At the PET-OMat-S (machine-learned potential) level, CoNi2Cu2 in I4/mmm shows a lowest optical phonon at the zone centre (negative if imaginary) of 112.8 cm⁻¹.
At the SevenNet-l3i5+D3(BJ) (machine-learned potential) level, trigonal ZnI2O6 in No. 143 shows a lowest optical phonon at the zone centre (negative if imaginary) of 93.25 cm⁻¹.
At the MACE-MPA-0 (machine-learned potential) level, trigonal Ga3PAsSb in No. 156 shows a lowest optical phonon at the zone centre (negative if imaginary) of 45.37 cm⁻¹.
At the PET-MAD-S 1.6 (machine-learned potential) level, trigonal Hf2TiC3 in No. 164 shows a lowest optical phonon at the zone centre (negative if imaginary) of 108.1 cm⁻¹.
According to MACE-MPA-0 (machine-learned potential), monoclinic zinc metasilicate in No. 12 has a lowest optical phonon at the zone centre (negative if imaginary) of 100.8 cm⁻¹.
At the optB86b-vdW level, an atomically thin sheet of rhombohedral carbon in No. 166 (2 layers) shows a lowest optical phonon at the zone centre (negative if imaginary) of -35.66 cm⁻¹.
At the PET-OMat-S (machine-learned potential) level, orthorhombic Ta2NbGe4Si2 in No. 21 shows a lowest optical phonon at the zone centre (negative if imaginary) of 95.91 cm⁻¹.
According to SevenNet-l3i5 (machine-learned potential), orthorhombic Hf2Ti2CN in No. 65 has a lowest optical phonon at the zone centre (negative if imaginary) of 32.62 cm⁻¹.
At the DFT-PBEsol level, trigonal InGaSb2 in No. 156 shows a lowest optical phonon at the zone centre (negative if imaginary) of 30.56 cm⁻¹.
At the MACE-MPA-0+D3(BJ) (machine-learned potential) level, orthorhombic lead zirconate titanate 50/50 in No. 38 shows a lowest optical phonon at the zone centre (negative if imaginary) of -67.42 cm⁻¹.
At the PET-OMat-S (machine-learned potential) level, rhombohedral InGaS3 in No. 161 shows a lowest optical phonon at the zone centre (negative if imaginary) of 57.03 cm⁻¹.
At the DFT-PBE level, tetragonal Ru2Pt2NiAl5 in No. 99 shows a lowest optical phonon at the zone centre (negative if imaginary) of 61.34 cm⁻¹.